{"formula": "the gas-phase dissociative electron attachment e⁻ + MnCp(CO)2(CNMe) → MnCp(CO)(CNMe)⁻ + CO", "case": "CNMe: methyl isocyanide", "xc": "PBE0-D3(BJ)//ωB97X-D3(BJ)", "remark": "not checked against measurements; the double hybrid and the other functionals disagree", "0 K thermochemical limit for the reaction [eV]": 0.96}